Simulation summary

We ran r2SCAN+rVV10 on germanium-doped Hf$_{0.25}$Zr$_{0.75}$O$_2$ in the polar Pca2_1 phase, Ge on 6.25% of cation sites (no applied stress, one SQS realization with cell contents Zr$_{23}$Hf$_7$Ge$_2$O$_{64}$) and found that its effective coordination number of O is 3.2 and its average bond distance of O to its bonded neighbors is 2.112 angstrom.
We ran r2SCAN+rVV10 on silicon-doped Hf$_{0.5}$Zr$_{0.5}$O$_2$ in the polar Pca2_1 phase, Si on 6.25% of cation sites ((111) film, 0% epitaxial strain, one Hf$_{15}$Zr$_{15}$Si$_2$O$_{64}$ SQS supercell) and found that its effective coordination number of O is 3.1 and its average bond distance of O to its bonded neighbors is 2.078 angstrom.
We ran r2SCAN+rVV10 on polar orthorhombic (Pca21) ZrO2 with La on 12.5% of the cation sites, Ce on 6.25% of the cation sites and compensating vacancies on 3.12% of the O sites (stress-free, one quasi-random Zr26La4Ce2O62 cell) (remark: the polar phase is strongly distorted) and found that its effective coordination number of O is 3.3 and its average bond distance of O to its bonded neighbors is 2.170 angstrom.
We ran r2SCAN+rVV10 on dual cation-doped m-HfO$_2$ (P21/c) with Gd on 12.5% and Ti on 6.25% of cation sites and charge-compensating vacancies on 3.12% of O sites (no applied stress, one SQS realization with cell contents Hf$_{26}$Gd$_4$Ti$_2$O$_{62}$) and found that its effective coordination number of O is 3.3 and its average bond distance of O to its bonded neighbors is 2.120 angstrom.
We ran r2SCAN+rVV10 on antipolar Pbca-Hf$_{0.5}$Zr$_{0.5}$O$_2$ with 3.12% of the host cations replaced by beryllium and 1.56% of the oxygen sites left vacant to compensate (no applied stress, one SQS realization with cell contents Zr$_{16}$Hf$_{15}$BeO$_{63}$) and found that its effective coordination number of O is 3.3 and its average bond distance of O to its bonded neighbors is 2.107 angstrom.
When polar orthorhombic (Pca21) Hf0.5Zr0.5O2 with Ca on 3.12% of the cation sites and compensating vacancies on 1.56% of the O sites (clamped to the polar phase's (001) plane at -2% biaxial strain, in its own lowest orientation, one quasi-random Zr16Hf15CaO63 cell) is calculated with r2SCAN+rVV10, the effective coordination number of O is 3.4 and the average bond distance of O to its bonded neighbors is 2.134 angstrom.
We ran r2SCAN+rVV10 on Hf$_{0.5}$Zr$_{0.5}$O$_2$ + 6.25 at.% Ti (cation basis), orthorhombic Pbca, antipolar (in-plane cell vectors of the polar phase's (111) plane scaled by +3% biaxial strain, own orientation of lowest energy, one special quasi-random Hf$_{15}$Zr$_{15}$Ti$_2$O$_{64}$ cell) and found that its effective coordination number of O is 3.4 and its average bond distance of O to its bonded neighbors is 2.149 angstrom.
We ran r2SCAN+rVV10 on tetragonal (P42/nmc) Hf0.5Zr0.5O2 with Sr on 3.12% of the cation sites and compensating vacancies on 1.56% of the O sites (clamped to the polar phase's (111) plane at -3% biaxial strain, in its own lowest orientation, one quasi-random Zr16Hf15SrO63 cell) (remark: the tetragonal cell is distorted, and is tetragonal only on average) and found that its effective coordination number of O is 3.2 and its average bond distance of O to its bonded neighbors is 2.127 angstrom.
When ZrO$_2$:Mg,Mo (3.12 and 3.12 cat%, respectively) in the monoclinic P21/c phase (no applied stress, one SQS realization with cell contents Zr$_{30}$MgMoO$_{64}$) is calculated with r2SCAN+rVV10, the effective coordination number of O is 3.4 and the average bond distance of O to its bonded neighbors is 2.130 angstrom.
We ran r2SCAN+rVV10 on monoclinic (P21/c) ZrO2 with Y on 6.25% of the cation sites and Ta on 6.25% of the cation sites (clamped to the polar phase's (001) plane at -2% biaxial strain, in its own lowest orientation, one quasi-random Zr28Y2Ta2O64 cell) and found that its effective coordination number of O is 3.3 and its average bond distance of O to its bonded neighbors is 2.120 angstrom.
We ran r2SCAN+rVV10 on tetragonal (P42/nmc) Hf0.5Zr0.5O2 with Mg on 6.25% of the cation sites and compensating vacancies on 3.12% of the O sites (clamped to the polar phase's (001) plane at 0% biaxial strain, in its own lowest orientation, one quasi-random Hf15Zr15Mg2O62 cell) (remark: the tetragonal cell is distorted, and is tetragonal only on average) and found that its effective coordination number of O is 3.4 and its average bond distance of O to its bonded neighbors is 2.137 angstrom.
When t-phase Hf$_{0.75}$Zr$_{0.25}$O$_2$ (P42/nmc) with 6.25% Sr (cation-site basis) and 3.12% compensating O vacancies (O-site basis) (no applied stress, one SQS realization with cell contents Hf$_{23}$Zr$_7$Sr$_2$O$_{62}$) is calculated with r2SCAN+rVV10 (remark: the tetragonal cell is distorted, and is tetragonal only on average), the effective coordination number of O is 3.4 and the average bond distance of O to its bonded neighbors is 2.143 angstrom.
We ran r2SCAN+rVV10 on polar orthorhombic (Pca21) Hf0.5Zr0.5O2 with La on 12.5% of the cation sites and compensating vacancies on 3.12% of the O sites ((001) film at 0% biaxial strain, one quasi-random Hf14Zr14La4O62 cell) and found that its effective coordination number of O is 3.2 and its average bond distance of O to its bonded neighbors is 2.145 angstrom.
We ran r2SCAN+rVV10 on Ga-substituted polar orthorhombic Hf$_{0.5}$Zr$_{0.5}$O$_2$ with Ga on 6.25% of cation sites and 1.56% of the O sites vacant to compensate it (in-plane cell vectors of the polar phase's (001) plane scaled by +1% biaxial strain, own orientation of lowest energy, one special quasi-random Hf$_{15}$Zr$_{15}$Ga$_2$O$_{63}$ cell) and found that its effective coordination number of O is 3.3 and its average bond distance of O to its bonded neighbors is 2.124 angstrom.
When polar orthorhombic (Pca21) Hf0.5Zr0.5O2 with Gd on 6.25% of the cation sites and compensating vacancies on 1.56% of the O sites ((111) film at -1% biaxial strain, one quasi-random Hf15Zr15Gd2O63 cell) is calculated with r2SCAN+rVV10, the effective coordination number of O is 3.4 and the average bond distance of O to its bonded neighbors is 2.134 angstrom.
We ran r2SCAN+rVV10 on antipolar orthorhombic HfO$_2$ (Pbca) with 6.25 cat.% Gd, 3.12 cat.% Si and charge-compensating oxygen vacancies (1.56% of O sites) (no applied stress, one SQS realization with cell contents Hf$_{29}$Gd$_2$SiO$_{63}$) and found that its effective coordination number of O is 3.2 and its average bond distance of O to its bonded neighbors is 2.104 angstrom.
When antipolar Pbca-Hf$_{0.5}$Zr$_{0.5}$O$_2$ with 3.12% of the host cations replaced by strontium and 1.56% of the oxygen sites left vacant to compensate (no applied stress, one SQS realization with cell contents Zr$_{16}$Hf$_{15}$SrO$_{63}$) is calculated with r2SCAN+rVV10, the effective coordination number of O is 3.4 and the average bond distance of O to its bonded neighbors is 2.137 angstrom.
We ran r2SCAN+rVV10 on the tetragonal P42/nmc phase of HfO$_2$ with Y (12.5% of cation sites) and Ge (6.25% of cation sites), charge-balanced by vacancies on 3.12% of the O sublattice (no applied stress, one SQS realization with cell contents Hf$_{26}$Y$_4$Ge$_2$O$_{62}$) (remark: the tetragonal cell is distorted, and is tetragonal only on average) and found that its effective coordination number of O is 3.2 and its average bond distance of O to its bonded neighbors is 2.113 angstrom.
We ran r2SCAN+rVV10 on dual cation-doped m-HfO$_2$ (P21/c) with Gd on 6.25% and Sc on 6.25% of cation sites and charge-compensating vacancies on 3.12% of O sites (no applied stress, one SQS realization with cell contents Hf$_{28}$Gd$_2$Sc$_2$O$_{62}$) and found that its effective coordination number of O is 3.4 and its average bond distance of O to its bonded neighbors is 2.128 angstrom.
When monoclinic (P21/c) Hf0.5Zr0.5O2 with Al on 6.25% of the cation sites and compensating vacancies on 1.56% of the O sites (clamped to the polar phase's (111) plane at -2% biaxial strain, in its own lowest orientation, one quasi-random Hf15Zr15Al2O63 cell) is calculated with r2SCAN+rVV10 (remark: the monoclinic phase is strongly distorted), the effective coordination number of O is 3.1 and the average bond distance of O to its bonded neighbors is 2.097 angstrom.
We ran r2SCAN+rVV10 on polar orthorhombic (Pca21) HfO2 with Gd on 12.5% of the cation sites and Nb on 12.5% of the cation sites (stress-free, one quasi-random Hf24Gd4Nb4O64 cell) and found that its effective coordination number of O is 3.3 and its average bond distance of O to its bonded neighbors is 2.127 angstrom.
We ran r2SCAN+rVV10 on ZrO$_2$:Y,Nb (6.25 and 6.25 cat%, respectively) in the monoclinic P21/c phase (in-plane cell vectors of the polar phase's (001) plane scaled by 0% biaxial strain, own orientation of lowest energy, one special quasi-random Zr$_{28}$Y$_2$Nb$_2$O$_{64}$ cell) and found that its effective coordination number of O is 3.4 and its average bond distance of O to its bonded neighbors is 2.138 angstrom.
We ran r2SCAN+rVV10 on t-phase Hf$_{0.5}$Zr$_{0.5}$O$_2$ (P42/nmc) with 3.12% Zn (cation-site basis) and 1.56% compensating O vacancies (O-site basis) (in-plane cell vectors of the polar phase's (111) plane scaled by 0% biaxial strain, own orientation of lowest energy, one special quasi-random Zr$_{16}$Hf$_{15}$ZnO$_{63}$ cell) and found that its effective coordination number of O is 3.3 and its average bond distance of O to its bonded neighbors is 2.137 angstrom.
When zinc blende ZnO with Li on 25% of the cation sites and Sc on 25% of the cation sites (stress-free, one quasi-random Zn24Li12Sc12O48 cell) is calculated with r2SCAN+rVV10, the effective coordination number of O is 3.9 and the average bond distance of O to its bonded neighbors is 1.976 angstrom.
When polar Pca2₁ ZrO$_2$ with cation-site fractions of 12.5% Sc and 12.5% Nb (no applied stress, one SQS realization with cell contents Zr$_{24}$Sc$_4$Nb$_4$O$_{64}$) is calculated with r2SCAN+rVV10, the effective coordination number of O is 3.3 and the average bond distance of O to its bonded neighbors is 2.125 angstrom.
We ran r2SCAN+rVV10 on cerium-doped Hf$_{0.5}$Zr$_{0.5}$O$_2$ in the polar Pca2_1 phase, Ce on 6.25% of cation sites (in-plane cell vectors of the polar phase's (111) plane scaled by -2% biaxial strain, own orientation of lowest energy, one special quasi-random Hf$_{15}$Zr$_{15}$Ce$_2$O$_{64}$ cell) and found that its effective coordination number of O is 3.4 and its average bond distance of O to its bonded neighbors is 2.132 angstrom.
We ran r2SCAN+rVV10 on t-phase Hf$_{0.5}$Zr$_{0.5}$O$_2$ (P42/nmc) with 3.12% Ba (cation-site basis) and 1.56% compensating O vacancies (O-site basis) (in-plane cell vectors of the polar phase's (001) plane scaled by +1% biaxial strain, own orientation of lowest energy, one special quasi-random Zr$_{16}$Hf$_{15}$BaO$_{63}$ cell) (remark: the tetragonal cell is distorted, and is tetragonal only on average) and found that its effective coordination number of O is 3.2 and its average bond distance of O to its bonded neighbors is 2.138 angstrom.
We ran r2SCAN+rVV10 on (Na, Al)-codoped ZnO in the rocksalt structure (16.7% and 16.7% of cation sites, respectively) (no applied stress, one SQS realization with cell contents Zn$_{32}$Na$_8$Al$_8$O$_{48}$) and found that its effective coordination number of O is 5.3 and its average bond distance of O to its bonded neighbors is 2.081 angstrom.
When ZrO$_2$, tetragonal, S.G. P42/nmc, cation sites 6.25% Ga and 6.25% V (no applied stress, one SQS realization with cell contents Zr$_{28}$Ga$_2$V$_2$O$_{64}$) is calculated with r2SCAN+rVV10 (remark: the tetragonal cell is distorted, and is tetragonal only on average), the effective coordination number of O is 3.0 and the average bond distance of O to its bonded neighbors is 2.076 angstrom.
We ran r2SCAN+rVV10 on polar Pca2₁ HfO$_2$ with cation-site fractions of 12.5% Al and 12.5% Ta (no applied stress, one SQS realization with cell contents Hf$_{24}$Al$_4$Ta$_4$O$_{64}$) and found that its effective coordination number of O is 3.1 and its average bond distance of O to its bonded neighbors is 2.073 angstrom.
We ran r2SCAN+rVV10 on non-polar orthorhombic HfO$_2$ (space group Pbcn) co-doped with 3.12 cat.% In and 3.12 cat.% Ta (no applied stress, one SQS realization with cell contents Hf$_{30}$InTaO$_{64}$) and found that its effective coordination number of O is 2.9 and its average bond distance of O to its bonded neighbors is 2.078 angstrom.
We ran r2SCAN+rVV10 on antipolar orthorhombic (Pbca) Hf0.5Zr0.5O2 with Nd on 12.5% of the cation sites and compensating vacancies on 3.12% of the O sites (stress-free, one quasi-random Hf14Zr14Nd4O62 cell) and found that its effective coordination number of O is 3.3 and its average bond distance of O to its bonded neighbors is 2.148 angstrom.